Calculated properties

Crystal; Case; Theory; Remark; net Mo loading per cycle at T = 100 °C [atoms/nm²]
thermal ALD of Mo on Mo(110) from Mo(PhMe)2, then NH3, then H2; doses: 10 Pa for 2 s then 100 Pa for 10 s then 100 Pa for 10 s, with 5 s purges; a mean-field microkinetic model on optB88-vdW//rev-vdW-DF2 (worse than guessing on published processes); "this model missed its lab check; the model has no sink for the precursor's carbon, so any that stays limits growth; no growth of Mo, with solid MoC favoured; that may be false, as this functional puts deposition too far uphill; not yet steady"; 0.00